Computed values

## zinc blende GeSi
DFT-HSE06 results
computed band-gap energy: 1.08 eV
experiment: Si0.5Ge0.5 (alloy, amorphous): optical gap 1.43 eV (film, hydrogenated a-Si,Ge:H, about 50 at.% Ge, magnetron sputtered, Tauc plot)

## NaBa4Nb3O12 (space group R3m)
DFT-r2SCAN results
computed band-gap energy: 3.87 eV

## Y2PtTe2 (space group R-3m)
DFT-HSE06 results
computed band-gap energy: 0.00 eV

## ZnSeO3 (space group Pnma)
DFT-HSE06 results
computed band-gap energy: 5.18 eV